At the r²SCAN level, GaSb (F-43m) with Se on 1.56% of the Sb sites (2.7×10²⁰ cm⁻³) (periodic array of neutral dopants, at the undoped r2SCAN+rVV10 lattice, no spin-orbit coupling) (remark: the same calculation in HSE06 missed its lab check; the sampled k-points may miss some valleys) shows an EF − EV of 0.918 eV, an increase in the optical gap ΔEg,opt of 0.444 eV, a conduction-electron optical mass m_opt of 0.155 m_e and a plasma energy Ep without background dielectric screening of 1.56 eV. At the LAK on r2SCAN geometries level, P63mc InN containing 2.0×10²¹ cm⁻³ of Ge_In substitutional defects (6.25% of In sites) (periodic array of neutral dopants, at the undoped r2SCAN lattice, no spin-orbit coupling) (remark: the same calculation in HSE06 missed its lab check) shows an EF − EV of 2.195 eV, an increase in the optical gap ΔEg,opt of 2.106 eV, a conduction-electron optical mass m_opt of 0.561 m_e and a plasma energy Ep without background dielectric screening of 2.22 eV. At the TASK on r2SCAN geometries level, InAlP2 (P-4m2) with Se on 3.12% of the P sites (6.8×10²⁰ cm⁻³) (ordered alloy, periodic array of neutral dopants, at the undoped r2SCAN lattice, no spin-orbit coupling) (remark: the same calculation in HSE06 missed its lab check; the sampled k-points may miss some valleys) shows an EF − EV of 2.719 eV, a conduction-electron optical mass m_opt of 0.457 m_e and a plasma energy Ep without background dielectric screening of 1.43 eV. According to LAK on r2SCAN geometries, P6_3mc InN with a substitutional Sn_In concentration of 8.9×10²⁰ cm⁻³ (2.78% of In sites) (periodic array of neutral dopants, at the undoped r2SCAN lattice, no spin-orbit coupling) (remark: the same calculation in HSE06 missed its lab check) has an EF − EV of 1.824 eV, an increase in the optical gap ΔEg,opt of 1.632 eV, a conduction-electron optical mass m_opt of 0.414 m_e and a plasma energy Ep without background dielectric screening of 1.72 eV. At the r²SCAN level, AlAs (F-43m) with Si replacing 1.56% of the Al atoms (3.4×10²⁰ cm⁻³) (periodic array of neutral dopants, at the undoped r2SCAN lattice, no spin-orbit coupling) (remark: the same calculation in HSE06 missed its lab check) shows an EF − EV of 1.983 eV, a conduction-electron optical mass m_opt of 0.395 m_e and a plasma energy Ep without background dielectric screening of 1.09 eV. At the LAK on r2SCAN geometries level, InGaZnO4 (R3m) with Br on 6.25% of the O sites (3.1×10²¹ cm⁻³) (crystal with Ga and Zn in separate layers, periodic array of neutral dopants, site beside 1 Ga and 3 Zn, at the undoped r2SCAN lattice, site symmetry 3m, no spin-orbit coupling) (remark: the same calculation in HSE06 missed its lab check; the structure may be peculiar to so small a cell; the Fermi level is uncertain) shows an EF − EV of 3.980 eV and an increase in the optical gap ΔEg,opt of 2.007 eV. According to LAK on r2SCAN geometries, GaSb (F-43m) with Ge on 6.25% of the Ga sites (1.1×10²¹ cm⁻³) (periodic array of neutral dopants, at the undoped r2SCAN+rVV10 lattice, no spin-orbit coupling) (remark: the same calculation in HSE06 missed its lab check; the Fermi level is uncertain; the sampled k-points may miss some valleys) has an EF − EV of 1.115 eV and an increase in the optical gap ΔEg,opt of 0.409 eV. According to r²SCAN, InAlP2 (P-4m2) with S replacing 3.12% of the P atoms, i.e. 6.8×10²⁰ S atoms per cm³ (ordered alloy, periodic array of neutral dopants, at the undoped r2SCAN lattice, no spin-orbit coupling) (remark: the same calculation in HSE06 missed its lab check; the sampled k-points may miss some valleys) has an EF − EV of 2.178 eV, a conduction-electron optical mass m_opt of 0.436 m_e and a plasma energy Ep without background dielectric screening of 1.47 eV. According to r²SCAN, GaAlAs2 (P-4m2) with Si on 6.25% of the Al sites (6.8×10²⁰ cm⁻³) (ordered alloy, periodic array of neutral dopants, at the undoped r2SCAN lattice, no spin-orbit coupling) (remark: the same calculation in HSE06 missed its lab check; the sampled k-points may miss some valleys) has an EF − EV of 1.856 eV, an increase in the optical gap ΔEg,opt of 0.341 eV, a conduction-electron optical mass m_opt of 0.341 m_e and a plasma energy Ep without background dielectric screening of 1.66 eV. According to TASK on r2SCAN geometries, In2O3 in the Ia-3 structure with 3.12% substitution of In by Ce (9.5×10²⁰ cm⁻³) (periodic array of neutral dopants, site beside 6 O, at the undoped r2SCAN lattice, site symmetry 2, no spin-orbit coupling) (remark: the same calculation in HSE06 missed its lab check; another form is close in energy, and other methods may prefer it; dopant states pin the Fermi level, so the carrier count is an estimate) has an EF − EV of 3.376 eV, an increase in the optical gap ΔEg,opt of 0.711 eV, a conduction-electron optical mass m_opt of 0.340 m_e and a plasma energy Ep without background dielectric screening of 1.15 eV. According to HSE06 on r2SCAN geometries, germanium-doped cubic BN (space group F-43m), 3.12% B-site substitution, 2.7×10²¹ cm⁻³ (periodic array of neutral dopants, at the undoped r2SCAN lattice, no spin-orbit coupling) (remark: this method missed its lab check) has an EF − EV of 6.315 eV, a conduction-electron optical mass m_opt of 0.427 m_e and a plasma energy Ep without background dielectric screening of 2.93 eV. At the HSE06 on r2SCAN geometries level, heavily selenium-doped BP (F-43m, 2.7×10²¹ dopant atoms/cm³ on 6.25% of the phosphorus sites) (periodic array of neutral dopants, at the undoped r2SCAN lattice, no spin-orbit coupling) (remark: this method missed its lab check) shows an EF − EV of 2.357 eV, a conduction-electron optical mass m_opt of 0.434 m_e and a plasma energy Ep without background dielectric screening of 2.92 eV. According to TASK on r2SCAN geometries, heavily silicon-doped GaP (F-43m, 1.5×10²¹ dopant atoms/cm³ on 6.25% of the gallium sites) (periodic array of neutral dopants, at the undoped r2SCAN lattice, no spin-orbit coupling) (remark: the same calculation in HSE06 missed its lab check; the sampled k-points may miss some valleys) has an EF − EV of 2.582 eV, a conduction-electron optical mass m_opt of 0.401 m_e and a plasma energy Ep without background dielectric screening of 2.30 eV. According to r²SCAN, InAlP2 (P-4m2) with S on 6.25% of the P sites (1.4×10²¹ cm⁻³) (ordered alloy, periodic array of neutral dopants, at the undoped r2SCAN lattice, no spin-orbit coupling) (remark: the same calculation in HSE06 missed its lab check; the Fermi level is uncertain; the sampled k-points may miss some valleys) has an EF − EV of 2.319 eV. According to r²SCAN, InAlP2 (P-4m2) with Si on 6.25% of the In sites (6.8×10²⁰ cm⁻³) (ordered alloy, periodic array of neutral dopants, at the undoped r2SCAN lattice, no spin-orbit coupling) (remark: the same calculation in HSE06 missed its lab check; the sampled k-points may miss some valleys) has an EF − EV of 2.113 eV, a conduction-electron optical mass m_opt of 0.447 m_e and a plasma energy Ep without background dielectric screening of 1.45 eV. At the r²SCAN level, In2O3 in the Ia-3 structure with 1.56% substitution of In by Nb (4.8×10²⁰ cm⁻³) (periodic array of neutral dopants, site beside 6 O, at the undoped r2SCAN lattice, site symmetry 2, no spin-orbit coupling) (remark: the same calculation in HSE06 missed its lab check; the Fermi level is uncertain) shows an EF − EV of 2.859 eV and an increase in the optical gap ΔEg,opt of 1.225 eV.